{"compound": "amorphous SiO2 with 4.1×10¹⁴ OH/cm²", "system": "reaction O-H* + Ru(tmm)(CO)3 → O-Ru(CO)3(tmm·H)* (Ru(tmm)(CO)3 = tricarbonyl(trimethylenemethane)ruthenium) at a full inhibitor layer of (tert-butyl)(dimethylamino)dimethylsilane (bound by SiMe2(tBu)(NMe2) + H* → SiC6H15* + C2H7N; 2.1 per nm²), less one molecule per cell,, 1.45 nm² slab cell, gas phase at 10 Pa", "method": "transition-state theory on optB88-vdW//r2SCAN+rVV10", "remark": "not checked against measurements; from a constrained structure, not a true saddle; one patch of a glass that a learned potential made; the product can fall back, so it assumes a further step that takes 1 s; the slab has a lower form; with estimated vibrations", "log10 of the site-normalized net reaction rate in s⁻¹ at 150 °C, with competing channels neglected": -7.4, "log10 of the site-normalized net reaction rate in s⁻¹ at 250 °C, with competing channels neglected": -8.8, "log10 of the site-normalized net reaction rate in s⁻¹ at 350 °C, with competing channels neglected": -9.7}